Simulation summary

Calculations on Ge3O8Sn in Immm with GGA-PBEsol yield a density ρ of 6.345 g/cm³, a mean nearest-neighbour (NN) spacing of 1.906 Å, a unit-cell parameter a of 5.948 Å, a b of 6.345 Å, a cell parameter along the c axis of 6.444 Å and an avg. NN distance at the Sn site (6 neighbors) of 2.029 Å. Calculations on PbSnO2S in P4/mmm with GGA-PBE yield a density ρ of 7.373 g/cm³, a mean nearest-neighbour (NN) spacing of 2.338 Å, a unit-cell parameter a of 4.128 Å, a cell parameter along the c axis of 5.153 Å and an avg. NN distance at the Sn site (4 neighbors) of 2.064 Å. With GGA-PBEsol, we obtain for HfO6Sr2Zr in P4/mmm a density ρ of 6.425 g/cm³, a mean nearest-neighbour (NN) spacing of 2.230 Å, a unit-cell parameter a of 4.119 Å, a cell parameter along the c axis of 8.239 Å and an avg. NN distance at the Sr site (12 neighbors) of 2.913 Å. With GGA-PBE, we obtain for PbAl2CGe in P3m1 a density ρ of 5.955 g/cm³ and a unit-cell parameter a of 3.416 Å. Calculations on Bi3Ca2Mg4P in P3m1 with r²SCAN yield a density ρ of 4.990 g/cm³, a mean nearest-neighbour (NN) spacing of 2.867 Å, a unit-cell parameter a of 4.620 Å, a cell parameter along the c axis of 15.04 Å and an avg. NN distance at the P site (7 neighbors) of 2.902 Å. With GGA-PBE, we obtain for Si2TaW in R-3m a density ρ of 10.62 g/cm³, a mean nearest-neighbour (NN) spacing of 2.527 Å, a unit-cell parameter a of 3.613 Å, a cell parameter along the c axis of 17.47 Å and an avg. NN distance at the Si site (6 neighbors) of 2.544 Å. With GGA-PBEsol, we obtain for SmPtNiSi2 in I4mm a density ρ of 9.335 g/cm³, a mean nearest-neighbour (NN) spacing of 2.485 Å, a unit-cell parameter a of 4.110 Å, a cell parameter along the c axis of 9.697 Å and an avg. NN distance at the Sm site (18 neighbors) of 3.220 Å. Calculations on Cd3Mo in Pm-3m with GGA-PBEsol yield a density ρ of 9.943 g/cm³, a mean nearest-neighbour (NN) spacing of 2.946 Å, a unit-cell parameter a of 4.167 Å and an avg. NN distance at the Mo site (12 neighbors) of 2.946 Å. Calculations on N2Na4OsS in P4/mmm with r²SCAN yield a density ρ of 4.386 g/cm³, a mean nearest-neighbour (NN) spacing of 2.309 Å, a unit-cell parameter a of 3.870 Å, a cell parameter along the c axis of 8.652 Å and an avg. NN distance at the Os site (4 neighbors) of 1.935 Å. Calculations on Ga4Sb3As in R3m with GGA-PBEsol yield a density ρ of 5.502 g/cm³, a mean nearest-neighbour (NN) spacing of 2.572 Å, a unit-cell parameter a of 4.250 Å, a cell parameter along the c axis of 41.61 Å and an avg. NN distance at the Sb site (4 neighbors) of 2.627 Å. With GGA-PBE, we obtain for half-Heusler AuLuSn (+1.6% uniaxial deformation along [001]) a density ρ of 11.04 g/cm³, a mean nearest-neighbour (NN) spacing of 2.884 Å, a shortest bond length from Sn to its first coordination sphere of 2.884 Å, a longest Sn–X distance (X = first-shell neighbor) of 2.884 Å and a mean lateral strain ε_lat of -0.508 %. Calculations on O2Ti in R-3m with r²SCAN yield a density ρ of 1.815 g/cm³, a mean nearest-neighbour (NN) spacing of 1.810 Å, a unit-cell parameter a of 5.911 Å, a cell parameter along the c axis of 14.48 Å and an avg. NN distance at the Ti site (4 neighbors) of 1.810 Å. As measured, O2Ti (phase not stated) has a density of 4.1 g/cm³. Calculations on pyrochlore Hf2O7Y2 (-0.5% uniaxial deformation along [110]) with GGA-PBE yield a density ρ of 7.435 g/cm³, a mean nearest-neighbour (NN) spacing of 2.125 Å, a shortest bond length from Y to its first coordination sphere of 2.269 Å, a longest Y–X distance (X = first-shell neighbor) of 2.523 Å and a mean lateral strain ε_lat of 0.134 %. With GGA-PBE, we obtain for Al3BSb4 in P-43m (-2% uniaxial deformation along [001]) a density ρ of 4.489 g/cm³, a mean nearest-neighbour (NN) spacing of 2.484 Å, a shortest bond length from Sb to its first coordination sphere of 2.371 Å, a longest Sb–X distance (X = first-shell neighbor) of 2.678 Å and a mean lateral strain ε_lat of 0.669 %. Calculations on GePbSn2 in P-4m2 with GGA-PBEsol yield a density ρ of 6.488 g/cm³, a mean nearest-neighbour (NN) spacing of 2.740 Å, a unit-cell parameter a of 4.521 Å, a cell parameter along the c axis of 6.478 Å and an avg. NN distance at the Pb site (4 neighbors) of 2.870 Å. With GGA-PBE, we obtain for CuCd2GaS4 in Cm a density ρ of 4.460 g/cm³, a mean nearest-neighbour (NN) spacing of 2.380 Å, a unit-cell parameter a of 13.36 Å, a b of 3.979 Å, a cell parameter along the c axis of 6.910 Å and a β (conventional cell) of 99.54 degrees. Calculations on ilmenite-type MgO3Sn in R-3 with DFT-LDA yield a density ρ of 5.777 g/cm³, a mean nearest-neighbour (NN) spacing of 2.024 Å, a unit-cell parameter a of 5.227 Å, a cell parameter along the c axis of 13.93 Å and an avg. NN distance at the Sn site (6 neighbors) of 2.071 Å. In the lab, MgO3Sn (R-3) shows a = 5.25, c = 14.09 Å (ilmenite, X-ray diffraction). Calculations on N3NbTaZr in C2/c with GGA-PBE yield a density ρ of 10.01 g/cm³, a unit-cell parameter a of 5.552 Å, a b of 9.387 Å, a cell parameter along the c axis of 5.455 Å and a β (conventional cell) of 108.2 degrees. With GGA-PBEsol, we obtain for S2Se2TeZn5 in Imm2 a density ρ of 5.090 g/cm³, a mean nearest-neighbour (NN) spacing of 2.386 Å, a unit-cell parameter a of 3.972 Å, a b of 19.92 Å, a cell parameter along the c axis of 5.579 Å and an avg. NN distance at the Zn site (4 neighbors) of 2.434 Å. With GGA-PBEsol, we obtain for CdSiBi2 in I-42d a density ρ of 7.026 g/cm³, a mean nearest-neighbour (NN) spacing of 2.736 Å, a unit-cell parameter a of 6.527 Å, a cell parameter along the c axis of 12.39 Å and an avg. NN distance at the Bi site (4 neighbors) of 2.782 Å. Calculations on Mg4SeTe3 in P-4m2 with GGA-PBEsol yield a density ρ of 3.692 g/cm³, a mean nearest-neighbour (NN) spacing of 2.714 Å, a unit-cell parameter a of 4.477 Å, a cell parameter along the c axis of 12.55 Å and an avg. NN distance at the Mg site (4 neighbors) of 2.735 Å. Calculations on CCr2HfN2 in P3m1 with GGA-PBE yield a density ρ of 8.984 g/cm³, a mean nearest-neighbour (NN) spacing of 2.101 Å, a unit-cell parameter a of 3.086 Å, a cell parameter along the c axis of 14.46 Å and an avg. NN distance at the Cr site (6 neighbors) of 2.119 Å. Calculations on Cd8Se3Te5 in Pm (ordering with Pm symmetry, 33% of pairs unlike) with r²SCAN yield a density ρ of 5.616 g/cm³, a mean nearest-neighbour (NN) spacing of 2.742 Å, a unit-cell parameter a of 7.838 Å, a b of 4.530 Å, a cell parameter along the c axis of 15.01 Å and a β (conventional cell) of 100.1 degrees. With PBE+D3(BJ), we obtain for S2Se6VW3 in Pm a density ρ of 8.277 g/cm³, a mean nearest-neighbour (NN) spacing of 2.448 Å, a unit-cell parameter a of 5.632 Å, a b of 3.251 Å, a cell parameter along the c axis of 12.50 Å and a β (conventional cell) of 90.02 degrees. With GGA-PBEsol, we obtain for Ge2NbSi2Zr in C2 a density ρ of 6.698 g/cm³, a mean nearest-neighbour (NN) spacing of 2.629 Å, a unit-cell parameter a of 5.012 Å, a b of 8.598 Å, a cell parameter along the c axis of 5.094 Å and a β (conventional cell) of 119.4 degrees. With GGA-PBE, we obtain for L12 Ni3Fe in Pm-3m (-4.5% biaxial strain in the (001) plane) a density ρ of 9.070 g/cm³, a mean nearest-neighbour (NN) spacing of 2.391 Å, a shortest bond length from Fe to its first coordination sphere of 2.391 Å, a longest Fe–X distance (X = first-shell neighbor) of 2.511 Å and an out-of-plane strain normal to (001) of 4.829 %. With DFT-LDA, we obtain for GePbSe3 in Cm a density ρ of 6.511 g/cm³, a mean nearest-neighbour (NN) spacing of 2.549 Å, a unit-cell parameter a of 17.46 Å, a b of 3.762 Å, a cell parameter along the c axis of 8.692 Å and a β (conventional cell) of 112.6 degrees. Calculations on AgInSeTe in I212121 with GGA-PBE yield a density ρ of 5.584 g/cm³, a mean nearest-neighbour (NN) spacing of 2.711 Å, a unit-cell parameter a of 6.347 Å, a b of 6.427 Å, a cell parameter along the c axis of 12.52 Å and an avg. NN distance at the Te site (4 neighbors) of 2.812 Å. With r²SCAN, we obtain for GaIn4N8Sc3 in P3m1 a density ρ of 5.488 g/cm³, a mean nearest-neighbour (NN) spacing of 2.093 Å, a unit-cell parameter a of 3.502 Å, a cell parameter along the c axis of 22.10 Å and an avg. NN distance at the Sc site (4 neighbors) of 2.103 Å. With GGA-PBE, we obtain for Al2TiW in P4/mmm a density ρ of 7.491 g/cm³, a mean nearest-neighbour (NN) spacing of 2.763 Å, a unit-cell parameter a of 2.763 Å, a cell parameter along the c axis of 8.293 Å and an avg. NN distance at the W site (12 neighbors) of 2.811 Å. Calculations on K2TaSbO6 in Fm-3m with GGA-PBEsol yield a density ρ of 6.281 g/cm³, a mean nearest-neighbour (NN) spacing of 2.152 Å, a unit-cell parameter a of 7.960 Å and an avg. NN distance at the Sb site (6 neighbors) of 1.995 Å. Calculations on α-quartz GeO2 with GGA-PBE yield a density ρ of 4.023 g/cm³, a mean nearest-neighbour (NN) spacing of 1.767 Å, a unit-cell parameter a of 5.093 Å, a cell parameter along the c axis of 5.768 Å and an avg. NN distance at the Ge site (4 neighbors) of 1.770 Å. When it is measured, the density is 4.228 g/cm³ (hexagonal, α-quartz type) and a = 4.987, c = 5.652 Å (α-quartz type, 299 K).